First-principles data

Calculations on Sc4CoRh5Sn4 [Pm] with PET-OMat-S (machine-learned potential) yield a bulk modulus of 126 GPa.

With MACE-MPA-0 (machine-learned potential), we obtain for Au5CuBi4 [I4] a bulk modulus of 74 GPa.